At the HSE06 level, Mg2STe (space group P3m1) (+0.75% biaxial strain in the (0001) plane) (remark: without LO-TO splitting) shows a top optical phonon of 344 cm⁻¹.